| compound | symmetry | case | method | density of states within about 0.4 eV of the Fermi energy [states/eV per atom] | E_strained − E_unstrained [meV atom⁻¹] | stress along the uniaxial loading direction (positive for tension) [GPa] |
|---|---|---|---|---|---|---|
| SnTiZr2Te8 | P2/m | uniaxial [100] strain of +1% | LDA | 0.446 | 0.200 | 0.361 |